Simulation summary

At the TM level, rhombohedral BaTiF₆ (barium fluorotitanate) in R3̄m shows a volume of 14.1 Å³ per atom.